Calculated properties

| Compound | Space group | System | Functional | Remark | Result |
|---|---|---|---|---|---|
| cubic Y2O3 | Ia-3 | Al on Y's site, in its lowest form at each charge | HSE06 | not checked against measurements | lowest eigenvalue of the elastic dipole tensor in charge state 0 (positive for lattice expansion) -13.7 eV; median of the three elastic dipole tensor eigenvalues for the defect with charge 0 (positive when the crystal tends to expand) -13.5 eV; largest principal value of the elastic dipole tensor in charge state 0 (positive for lattice expansion) -9.0 eV |
| beta-gallia | - | tin interstitial (Sn$_{\mathrm{i}}$), in the lowest-lying minimum on its diffusion path | PBEsol | a rival form or path lies close; not checked against measurements | lowest of the three principal elastic dipole components, charge +2, Fermi level pinned to the VBM (positive = lattice dilation) 21.0 eV; median eigenvalue of P$_{ij}$ for q = +2 and E$_F$ = E$_v$ (positive = lattice expansion) 28.2 eV; P$_1$ in the +2 charge state for E$_F$ = E$_v$ (elastic dipole principal values ordered P$_1$ ≥ P$_2$ ≥ P$_3$, positive for dilatation of the crystal) 31.7 eV |
| wurtzite GaN | P63mc | interstitial Pt, in its lowest form at each charge | HSE06 | not checked against measurements | lowest eigenvalue of the elastic dipole tensor in charge state 0 (positive for lattice expansion) 24.7 eV; median of the three elastic dipole tensor eigenvalues for the defect with charge 0 (positive when the crystal tends to expand) 25.2 eV; largest principal value of the elastic dipole tensor in charge state 0 (positive for lattice expansion) 35.0 eV |
| zinc-blende GaAs | F-43m | O on As's site next to interstitial H, in its lowest form at each charge | r2SCAN | - | lowest eigenvalue of the elastic dipole tensor in charge state 0 (positive for lattice expansion) -11.7 eV; median of the three elastic dipole tensor eigenvalues for the defect with charge 0 (positive when the crystal tends to expand) -11.7 eV; largest principal value of the elastic dipole tensor in charge state 0 (positive for lattice expansion) 6.6 eV |
| carbon | Fd$\bar{3}$m | boron interstitial (B$_{\mathrm{i}}$), lowest-energy configuration for each charge state | HSE06 | a doubtful state | lowest eigenvalue of the elastic dipole tensor in charge state 0 (positive for lattice expansion) 13.9 eV; median of the three elastic dipole tensor eigenvalues for the defect with charge 0 (positive when the crystal tends to expand) 21.7 eV; largest principal value of the elastic dipole tensor in charge state 0 (positive for lattice expansion) 63.6 eV |
| aluminium | Fm$\bar{3}$m | magnesium-vacancy complex (MgAl–VAl), in the lowest-lying minimum on its diffusion path | PBEsol | a rival form or path lies close; this method missed its lab check | P$_{min}$, lowest principal value of the elastic dipole tensor P$_{ij}$ (P > 0 for expansion) 0.1 eV; middle principal value of the elastic dipole tensor P$_{ij}$ (positive = expands the crystal) 0.1 eV; elastic dipole tensor, max. principal value (> 0 for expansion) 0.2 eV |
| monoclinic zirconium oxide | - | carbon interstitial (C$_{\mathrm{i}}$), in the lowest-lying minimum on its diffusion path | DD-r2SCAN | not checked against measurements | lowest of the three principal elastic dipole components, charge -2, Fermi level pinned to the VBM (positive = lattice dilation) 7.4 eV; median eigenvalue of P$_{ij}$ for q = -2 and E$_F$ = E$_v$ (positive = lattice expansion) 12.4 eV; P$_1$ in the -2 charge state for E$_F$ = E$_v$ (elastic dipole principal values ordered P$_1$ ≥ P$_2$ ≥ P$_3$, positive for dilatation of the crystal) 21.0 eV |
| monoclinic hafnium dioxide | - | hafnium–oxygen divacancy (VHf–VO), lowest-energy configuration for each charge state | HSE06 | the supercell may bias an open shell's anisotropy; not checked against measurements | lowest of the three principal elastic dipole components, charge -3, Fermi level pinned to the VBM (positive = lattice dilation) 2.0 eV; median eigenvalue of P$_{ij}$ for q = -3 and E$_F$ = E$_v$ (positive = lattice expansion) 3.1 eV; P$_1$ in the -3 charge state for E$_F$ = E$_v$ (elastic dipole principal values ordered P$_1$ ≥ P$_2$ ≥ P$_3$, positive for dilatation of the crystal) 16.2 eV |
| WC-type tantalum(III) nitride | - | cadmium incorporated on the tantalum sublattice (CdTa) | RPBE | not checked against measurements | P$_{min}$, lowest principal value of the elastic dipole tensor P$_{ij}$ (P > 0 for expansion) 3.8 eV; middle principal value of the elastic dipole tensor P$_{ij}$ (positive = expands the crystal) 10.8 eV; elastic dipole tensor, max. principal value (> 0 for expansion) 10.8 eV |
| alpha-quartz SiO2 | P3221 | F on O's site, in its lowest form at each charge | r2SCAN | not checked against measurements | lowest of the three principal elastic dipole components, charge +1, Fermi level pinned to the VBM (positive = lattice dilation) -2.4 eV; median eigenvalue of P$_{ij}$ for q = +1 and E$_F$ = E$_v$ (positive = lattice expansion) -0.3 eV; P$_1$ in the +1 charge state for E$_F$ = E$_v$ (elastic dipole principal values ordered P$_1$ ≥ P$_2$ ≥ P$_3$, positive for dilatation of the crystal) 0.9 eV |
| rhombohedral lanthanum aluminum oxide | R$\bar{3}$c | aluminum–oxygen divacancy (VAl–VO), lowest-energy configuration for each charge state | DD-r2SCAN | rough, as the host's stress is far from linear; not checked against measurements | lowest of the three principal elastic dipole components, charge -1, Fermi level pinned to the VBM (positive = lattice dilation) 1.2 eV; median eigenvalue of P$_{ij}$ for q = -1 and E$_F$ = E$_v$ (positive = lattice expansion) 4.9 eV; P$_1$ in the -1 charge state for E$_F$ = E$_v$ (elastic dipole principal values ordered P$_1$ ≥ P$_2$ ≥ P$_3$, positive for dilatation of the crystal) 8.4 eV |
| 4H-carborundum | - | boron-oxygen pair (B$_{\mathrm{Si}}$–O$_{\mathrm{i}}$), lowest-energy configuration for each charge state | r2SCAN | not checked against measurements | lowest of the three principal elastic dipole components, charge -1, Fermi level pinned to the VBM (positive = lattice dilation) -4.2 eV; median eigenvalue of P$_{ij}$ for q = -1 and E$_F$ = E$_v$ (positive = lattice expansion) -3.4 eV; P$_1$ in the -1 charge state for E$_F$ = E$_v$ (elastic dipole principal values ordered P$_1$ ≥ P$_2$ ≥ P$_3$, positive for dilatation of the crystal) 21.6 eV |